First-principles data

Crystal & Symmetry & Method & Calculated VBM–CBM gap [eV] \\
\hline
YZrAs & I4/mmm & DFT-r2SCAN & 0.00 \\